DFT results

Task: estimate the r2SCAN+rVV10 result for an As2SnSr(0001) slab [R-3m, no. 166].
Answer: surface energy 0.6 J/m²

Q: What does DFT-r2SCAN give for the (211) surface of Ni5Zn6Ga2 [I-43m] (no spin)?
A: The surface energy is 1.6 J/m².

Q: What does r2SCAN+rVV10 give for a GaI6InMg2(103) slab [P21/m, no. 11]?
A: The surface energy is 0.2 J/m².

Q: What does DFT-r2SCAN give for a Ge15O48Ti8W(1-10) slab [P1, no. 1]?
A: The surface energy is 0.7 J/m².